amorphous InGaZnO4 with a low mass density of 5.53 g cm⁻³, O atom (bonded to 2 In and 1 Ga; 2.97 Å from the defect) at an O vacancy holding one H (charge +1; as H on metal; the missing O was bonded to 2 In and 1 Ga; nearest metals In at 2.1 Å, In at 2.2 Å, Ga at 2.9 Å, Zn at 3.8 Å and Zn at 4.1 Å) | LAK on r2SCAN geometries (remark: such values missed their lab check; a learned potential made the glass) | quadrupole coupling C_Q of ¹⁷O 4.41 MHz